Q: What does PET-OMat-S (machine-learned potential) give for rhombohedral Ga3 In2 Sb5 (R3m, #160)?
A: The polycrystalline shear modulus in the Voigt-Reuss-Hill approximation is 21.37 GPa, the Young's modulus E in the Hill approximation is 54.38 GPa, the c11 is 71.48 GPa, the c12 is 26.18 GPa, the c13 is 21.04 GPa and the c33 is 78.48 GPa.

Task: estimate the PET-OMat-S (machine-learned potential) result for rhombohedral Al2 Cu5 Rh1 (R3̄m, #166).
Answer: polycrystalline shear modulus in the Voigt-Reuss-Hill approximation 31.88 GPa, Young's modulus E in the Hill approximation 89.24 GPa, c11 245.1 GPa, c12 117.8 GPa, c13 83.49 GPa and c33 275.1 GPa

Task: estimate the r²SCAN+rVV10 result for Hf3NbO8 (Pm-3m).
Answer: polycrystalline shear modulus in the Voigt-Reuss-Hill approximation 121.4 GPa, Young's modulus E in the Hill approximation 318.9 GPa, c11 582.7 GPa, c12 135.2 GPa, c44 78.64 GPa and VRH Poisson's ratio 0.313

Task: estimate the r2SCAN result for cubic C4 Mo3 Ta1 (Pm3̄m, #221).
Answer: polycrystalline shear modulus in the Voigt-Reuss-Hill approximation 184.5 GPa, Young's modulus E in the Hill approximation 469.5 GPa, c12 174.8 GPa and c44 148.4 GPa